Simulation summary

[transition-state theory on RPBE//r²SCAN+rVV10] SiO₂ (amorphous, F coverage 4.1 nm⁻²), etch step (*O)SiF3 + CHF3(g) → *OCHF2 + SiF4(g) (CHF3 breaking the last Si-O back bond; once the site has reacted with 1 HF), at the Si that starts bonded to F at 1.56, F at 1.57, F at 1.57 and O at 1.61 Å, whose 1.61 Å bond breaks, 1.45 nm² cell (remark: r2SCAN+rVV10 missed its lab check on barriers; one patch of a glass that a learned potential made; one site of one small amorphous model; the surface is metastable, as it has a lower form): log₁₀ of the barrier-crossing rate (s⁻¹ per free site) from the gas phase at 25 °C and 1 Torr = -53.9, log₁₀ of the barrier-crossing rate (s⁻¹ per free site) from the gas phase at 250 °C and 1 Torr = -30.4, log₁₀ of the barrier-crossing rate (s⁻¹ per free site) from the gas phase at 600 °C and 1 Torr = -17.7
[HSE06] IGZO [No. 10], zinc vacancy defect, with its cations ordered, net spin 1 μB at charge +1 and 0 μB at charge 0 (remark: one charge is never the lowest (negative U); the carrier changes its orbital on the way; such barriers missed their lab check, and real ones can be far lower): height of the crossing point above the initial-state minimum in the configuration coordinate diagram, electron capture at q = +1 = 0.00 eV, Marcus-theory energy barrier to electron capture, initial charge +1 = 0.02 eV, Marcus activation energy for hole capture by the defect in charge state 0 = 0.00 eV
[scalar-relativistic r²SCAN] an isolated pair of neutral H and Lu atoms, lowest electronic state found, classical scattering by the repulsive part of the potential, H striking Lu at rest, by laboratory energy (remark: not checked against measurements): nuclear stopping cross section at 101 eV = 1.33 eV Å², nuclear stopping cross section at 302 eV = 1.94 eV Å², nuclear stopping cross section at 1006 eV = 2.52 eV Å², nuclear stopping cross section at 3017 eV = 2.80 eV Å²
[r²SCAN on HSE06 geometries] zinc-blende boron nitride, carbon replacing boron, charge 0, spin 1/2, about C3v symmetry, nucleus: N with 4 B at 1.55 to 1.57 Å, 2.95 Å from the atom with the most spin, mean of 3 alike (remark: this charge is never the stable one; in a test radical the isotropic part was over 25% off the all-electron value): a_iso(¹⁴N) = 3.25 MHz, ¹⁴N anisotropic hyperfine constant b (A∥ = a + 2b) = 0.15 MHz
[ωB97X-D3(BJ)] the gas-phase abstraction Pt(CH3)2(cod) + CH3 → Pt(cyclo[CH2CH2CHCHCH2CHCHCH])(CH3)2 + CH4, cod: 1,5-cyclooctadiene: Hirshfeld stockholder charge on the first product's platinum atom = 0.35 e, d(C–H) of the new bond in the second product = 1.10 angstrom, Mayer bond order of the second product's new carbon–hydrogen bond = 1.00, Hirshfeld atomic charge of C in the second reaction product = -0.17 e
[optB88-vdW//rev-vdW-DF2] BH on F-precovered Rh(111) (13.9 F/nm²), 1.01 nm² cell (remark: the same calculation in rev-vdW-DF2 missed its lab check on clean surfaces; an adsorbed state may be short-lived): reaction energy of formation from gaseous BH₃ and gaseous H₂ = -0.66 eV, change in adsorption energy relative to the clean surface (positive = weaker binding) = 1.18 eV
[LAK on r²SCAN geometries] amorphous In-Ga-Zn oxide (In:Ga:Zn = 2:1:1), O vacancy (charge +1; the missing O was bonded to 1 In and 2 Ga; nearest metals Ga at 1.8 Å, In at 2.0 Å, Ga at 2.2 Å, Zn at 3.4 Å and In at 3.6 Å) (remark: not checked against measurements; a learned potential made the glass; this form is never the stable one in HSE06): overall ESR hyperfine broadening from In, Ga and H nuclei (standard deviation σ) = 102.4 mT, second-moment width √M2 of the full In, Ga and H ESR hyperfine envelope omitting the nucleus with the largest share of M2 = 72.6 mT, spin participation number divided by the number of atoms in the cell (N ≈ 170) = 0.044
[optB88-vdW//rev-vdW-DF2] CHNH₂* fragmentation step giving NH₂* + CH* on an Mo(110) slab (remark: not checked against measurements): ΔEr (each adsorbed species calculated separately) = -1.38 eV
[rev-vdW-DF2//r²SCAN+rVV10] amorphous HfO2 with 6.7 OH per nm², reaction [C4H10O3Si]H* + HfCp(NMe2)3 → [C4H10O3Si]Hf(C5H5)(NMe2)2* + HNMe2 (HfCp(NMe2)3 = (cyclopentadienyl)tris(dimethylamido)hafnium) at a full inhibitor layer of butyltrihydroxysilane (bound by Si(nBu)(OH)3 + OH* → SiC4H11O3* + H2O; 4.2 per nm²), 1.19 nm² cell (remark: not checked against measurements; from a constrained structure, not a true saddle; one patch of a glass that a learned potential made; the reference layer relaxed to a lower form): ΔE‡ relative to the separated reactants = 0.02 eV, activation energy from the adsorbed state = 0.68 eV
[LAK on r²SCAN geometries] amorphous In₂O₃ (a-In₂O₃), O atom (neighbours In at 2.13 Å (which has 5 O), In at 2.24 Å (5 O), In at 2.29 Å (5 O), In at 2.52 Å (6 O); 2.71 Å from the defect) at an O vacancy (charge +2; the missing O was bonded to 3 In; nearest metals In at 2.2 Å, In at 2.4 Å, In at 2.6 Å, In at 3.2 Å and In at 3.6 Å) (remark: such values missed their lab check; a learned potential made the glass): ¹⁷O quadrupolar coupling constant C_Q = -3.26 MHz, electric-field-gradient (EFG) asymmetry η = 0.84
[r2SCAN] Ti on Hf's site in a stack of amorphous HfO2 and amorphous SiO2 between TiN(001) electrodes with 1.7 more O per nm², 2.1 Å from the electrode's outer plane at interface 1 (with the amorphous HfO2), at a site bonded to 1 N + 6 O, 8.6×10¹³ per cm² (remark: one site in one model; includes a wider rearrangement of the stack; only its sign was checked against measurements): change in the barrier to electrons at the gate electrode (positive when the effective work function goes up) = -0.02 eV
[transition-state theory on HSE06-D3(BJ)//r²SCAN+rVV10] a-Si₃N₄ slab terminated by NH₂ (4.3 nm⁻²) and NH (4.3 nm⁻²), reaction Ru(chd)(CO)3 → Ru(chd)(CO)2* + CO (Ru(chd)(CO)3 = tricarbonyl(1,3-cyclohexadiene)ruthenium) at a full inhibitor layer of butanal (bound by butanal → C4H8O*; 0.9 per nm²), 1.16 nm² cell, gas at 10 Pa (remark: not checked against measurements; an unconfirmed saddle; its edge-sharing tetrahedra may be unusually reactive; one patch of a glass that a learned potential made; the slab has a lower form; with estimated vibrations): log10 of the site-normalized net reaction rate in s⁻¹ at 150 °C, with competing channels neglected = -11.4, log10 of the site-normalized net reaction rate in s⁻¹ at 250 °C, with competing channels neglected = -9.5, log10 of the site-normalized net reaction rate in s⁻¹ at 350 °C, with competing channels neglected = -8.1
[r²SCAN+rVV10] iron adatom on graphene (remark: this method missed its lab check on metal adatoms; functionals disagree on its spin): adatom adsorption energy E_ads (gas-phase atom as zero, negative if bound) = -0.648 eV
[HSE06 on r²SCAN+rVV10 geometries] free-standing (0001) film of 5 cation layers cut from layered hexagonal (P63/mmc) AlN, indexed on a 3.3 × 3.3 × 4.1 Å cell, bare (remark: not checked against measurements; the k-mesh can miss a band edge): ionisation potential averaged over the two faces = 6.19 eV, depth of the conduction band minimum below the vacuum level, averaged over both faces = 1.44 eV, calculated electronic band gap (counting any surface states) = 4.76 eV
[r²SCAN+rVV10] B3-type GaN:Hf with cation-site occupancies of 12.5% Hf and 4.17% compensating vacancies, stress-free, one quasi-random Ga40Hf6N48 cell (remark: not checked against measurements): energy difference from the wurtzite phase, E − E_wurtzite = 43.3 meV per formula unit
[rev-vdW-DF2] H-terminated Si(110) (apart from the reaction site), band of the umbrella of SiH3 bonded to Si (one mode per cell) at the reacting site before the step SiH3* → SiH* + H2(g) (at two bonded surface atoms (Si-SiH3 and Si-H)), 1.3 nm² cell: harmonic wavenumber = 840 cm^-1
[rev-vdW-DF2] dissociation of adsorbed Ir(CH₂CHCH₂)₃ into adsorbed Ir(CH₂CHCH₂)₂(CH₂CHCH) and H on CH₂CHCH₂-precovered Al/Ir-terminated IrAl(110) (2.8 CH₂CHCH₂/nm²), 1.79 nm² cell: dTS(C-H), breaking bond = 1.53 angstrom, magnitude of the imaginary frequency at the transition state in the rigid-slab approximation = 729 cm^-1, net atomic Bader charges summed over the adsorbate in the transition state = -0.17 e, ΔE_ZPE‡ for the forward reaction = -0.15 eV
[LC-ωPBE-D3(BJ)/SMD//B3LYP-D4 with no outer waters] aqueous conversion of [MgCl(OH)(H2O)4] (octahedral, singlet) to [MgCl(OH)(H2O)2] (tetrahedral, singlet), balanced by liquid water (remark: not checked against measurements): standard Gibbs free energy change at 25 °C = -2.7 kJ mol⁻¹
[r2SCAN] tetragonal (P42/nmc) ZrO2 with Y on 12.5% of the cation sites and compensating vacancies on 3.12% of the O sites, with the dopants filling adjacent cation planes in turn, normal to the polar phase's c axis, stress-free, Zr28Y4O62 cell (remark: the same calculation in r2SCAN+rVV10 missed its lab check; the polar phase is strongly distorted): relative energy with respect to the ferroelectric Pca2_1 phase = -29.1 meV per formula unit
[r²SCAN+rVV10//rev-vdW-DF2] hafnium trichloride [No. 193] (remark: not checked against measurements; has imaginary modes; open d shells are described poorly without a U): harmonic formation free energy at 200 °C relative to solid Hf and gaseous Cl₂ at 1 bar = -1.720 eV atom⁻¹, harmonic formation free energy at 300 °C relative to solid Hf and gaseous Cl₂ at 1 bar = -1.663 eV atom⁻¹, harmonic formation free energy at 400 °C relative to solid Hf and gaseous Cl₂ at 1 bar = -1.607 eV atom⁻¹
[r²SCAN with semicore states] a-In–Ga–Zn–O with cation ratio In:Ga:Zn = 2:3:1, Ga atom (bonded to 5 O at 1.84 to 2.18 Å), defect-free, quenched sample 1 (remark: such values missed their lab check; a learned potential made the glass): ⁷¹Ga quadrupolar coupling constant C_Q = -18.4 MHz
[scalar-relativistic r²SCAN] an isolated pair of neutral Sc and Pd atoms, lowest electronic state found, classical scattering by the repulsive part of the potential, by centre-of-mass energy (remark: not checked against measurements): transport cross section at 100 eV = 3.79 Å², transport cross section at 300 eV = 2.41 Å², transport cross section at 1000 eV = 1.35 Å², transport cross section at 3000 eV = 0.688 Å²
[DD-PBE0] substitutional nitrogen impurity (N_O) in amorphous Ga₂O₃, at an O site originally bonded to Ga at 1.82 Å, Ga at 1.84 Å, Ga at 1.89 Å, Fermi level at the conduction band minimum, against ½N2 and ½O2 (remark: a learned potential made the glass; not checked against measurements, and a related check on crystals missed; a single hole may be bound too weakly; one site in one model): formation energy at charge 0 = 4.72 eV
[r²SCAN+rVV10] SiCl₄ on clean Ge(100)-p(2×2) with buckled dimers, coverage 0.78 per nm², intact (remark: at best metastable, as a reacted form is lower in r2SCAN+rVV10): shortest adsorbate-surface Cl(ads)···Ge(surf) contact (non-bonded) = 3.37 angstrom, maximum change in Si–Cl bond length upon adsorption = 0.010 angstrom
[r²SCAN+rVV10] clean GaN(10-10), band of the bend of OH bonded to Ga (one mode per cell) at the reacting site after the step H2O(g) → OH* + H* (at two bonded surface atoms (bare Ga and bare N)), 1.3 nm² cell (remark: not checked against measurements; the product may have lower forms): out-of-plane IR intensity per cell = 56 km/mol
[B3LYP-D4/C-PCM] Si–N bond scission by aqueous HF/H₃PO₄ in the SiN_x model cluster Si(OH)₃-NHSiH₃, 3 further explicit waters, etchant at 1 mol/L, its parts already together, associative path (remark: this method missed its lab check; ωB97M-V's Si-N barriers are far below those from measured etch rates): free-energy increase ΔG at 25 °C between the two states identified by ωB97M-V as setting the barrier = 35.9 kJ mol⁻¹
[rev-vdW-DF2] SiClOCH(CH₂N(CH₃)₂)(CH₃)_ad → dmap_ad + SiCl_ad at the (111) surface of NiSi₂ (Si-terminated), dmap: 1-dimethylamino-2-propoxide (remark: not checked against measurements): ΔEr (each adsorbed species calculated separately) = -0.21 eV
[RPBE//rev-vdW-DF2] an adlayer of atomic Zn on Ni(111), 0.85 nm² cell (remark: not checked against measurements): average E_ads at 1.2 adsorbates/nm², negative for exothermic adsorption = -1.06 eV, average E_ads at 11.8 adsorbates/nm², negative for exothermic adsorption = -1.19 eV, average E_ads at 14.2 adsorbates/nm², negative for exothermic adsorption = -1.20 eV, average E_ads at 16.5 adsorbates/nm², negative for exothermic adsorption = -1.14 eV, average E_ads at 18.9 adsorbates/nm², negative for exothermic adsorption = -1.10 eV
[r2SCAN] phosphorus-doped 4H-SiC (P6_3mc) containing 1.0×10²¹ cm⁻³ of substitutional P_Si (2.08% of that sublattice), periodic array of neutral dopants, site beside 4 C (quasi-cubic), at the undoped r2SCAN lattice, site symmetry 3m (remark: not checked against measurements; another form is close in energy, and other methods may prefer it): c-axis lattice strain upon cell relaxation = -0.053 %, lattice strain ε⊥c for an unconstrained cell = -0.068 %, fractional lattice constant change divided by dopant number density = -0.63 Å3, calculated ΔEg from dopant-induced strain only = -0.001 eV
[PBEsol] rutile TiO₂ with 2 Ti replaced by Al and 1 oxygen vacancy in a supercell of 8 formula units, lowest arrangement found, (001) film at -2% biaxial strain, space group Cm, the ideal rutile cell's axes a ≤ b (remark: the same calculation in PBEsol on the r2SCAN+rVV10 structure missed its lab check): high-frequency dielectric constant along a = 5.66, b-axis optical permittivity = 5.66, optical permittivity ε∞ along c = 6.50
[HSE06-D3//r²SCAN+rVV10] pyrrole adsorbed on bare monoclinic WO3(001), coverage 0.92 per nm², intact: adsorption energy (negative if bound) = -0.92 eV
[scalar-relativistic PBE0] neutral Li atom interacting with a neutral V atom in vacuum, lowest electronic state found, classical scattering by the repulsive part of the potential, by centre-of-mass energy (remark: not checked against measurements): transport cross section at 100 eV = 1.55 Å², transport cross section at 300 eV = 0.741 Å², transport cross section at 1000 eV = 0.295 Å², transport cross section at 3000 eV = 0.106 Å²